First-principles data

PBEsol gives ordered Zn0.5Hg0.5Se0.5Te0.5 (Pmm2, #25) (+3% biaxial strain in the (001) plane) an energy relative to the unstrained structure of 7.408 meV atom⁻¹ and an average in-plane stress (tensile positive) of 1.445 GPa.
mBJ gives Na2CO3 (C2/m, #12) (+3% biaxial strain in the (001) plane, other dimensions held) a calculated bandgap energy of 7.59 eV.
PBEsol gives ordered Hf0.25Zr0.5Ti0.25N (C2/m, #12) (+2% uniaxial strain along [001], other dimensions held) a DOS near E_F (about ±0.2 eV) of 0.370 states/eV per atom, an energy relative to the unstrained structure of 6.060 meV atom⁻¹ and a uniaxial stress (tension positive) of 8.749 GPa.
PBE gives TiPtSn (F-43m, #216) (on the lattice of TiPtGe) a mean nearest-neighbour distance of 2.592 angstrom and a ⟨d⟩ from the Sn site to its 4 NNs of 2.592 angstrom.